Calculated properties

crystal; case; method; remark; result
thermal atomic layer deposition of Mo₅Si₃ from Mo(C₆H₆)₂ followed by SiH₃N(CH₃)₂ on the Si-terminated Mo₅Si₃(110) surface; doses: 10 Pa for 2 s then 100 Pa for 10 s, with 5 s purges; a mean-field microkinetic model on rev-vdW-DF2 (worse than guessing on published processes); "this model missed its lab check; the model has no sink for the precursor's carbon, so any that stays limits growth; no growth of Mo5Si3; that may be false, as this functional puts deposition too far uphill; the lack of growth may be false, as a ligand can't leave in the model"; "net Mo deposition per ALD cycle at 100 °C 0.00 atoms/nm²; net Si deposition per ALD cycle at 100 °C 0.00 atoms/nm²"
thermal ALD of MoSi₂ on Mo/Si-terminated tetragonal MoSi₂(110) from Mo(CO)₆, then SiH₃CH₃; doses: 10 Pa for 2 s then 100 Pa for 10 s, with 5 s purges; a mean-field microkinetic model on rev-vdW-DF2 (worse than guessing on published processes); "this model missed its lab check; growth from the precursor alone may be false; the model has no sink for the precursor's carbon, so any that stays limits growth; saturation is unsure, as dense layers rebuild the surface; no growth of MoSi2, with solid C favoured; that may be false, as this functional puts deposition too far uphill"; "net Mo deposition per ALD cycle at 100 °C 0.00 atoms/nm²; net Si deposition per ALD cycle at 100 °C 0.00 atoms/nm²; net Mo deposition per ALD cycle at 200 °C 0.00 atoms/nm²; net Si deposition per ALD cycle at 200 °C 0.00 atoms/nm²; net Mo deposition per ALD cycle at 300 °C 0.00 atoms/nm²; net Si deposition per ALD cycle at 300 °C 0.00 atoms/nm²"
thermal ALD of Mo2N on Mo/N-terminated β-Mo2N(001) from Mo(N(CH3)2)4, then (CH3)2NNH2; doses: 10 Pa for 2 s then 100 Pa for 10 s, with 5 s purges; a mean-field microkinetic model on optB88-vdW//rev-vdW-DF2 (worse than guessing on published processes); "this model missed its lab check; the model lacks some of a nitride's states, so a lack of growth may be false; the model has no sink for the precursor's carbon, so any that stays limits growth; saturation is unsure, as dense layers rebuild the surface; no growth of Mo2N, with solid C favoured; that may be false, as this functional puts deposition too far uphill"; "net Mo deposition per ALD cycle at 100 °C 0.00 atoms/nm²; net N deposition per ALD cycle at 100 °C 0.00 atoms/nm²; net Mo deposition per ALD cycle at 200 °C 0.00 atoms/nm²; net N deposition per ALD cycle at 200 °C 0.00 atoms/nm²; net Mo deposition per ALD cycle at 300 °C 0.00 atoms/nm²; net N deposition per ALD cycle at 300 °C 0.00 atoms/nm²"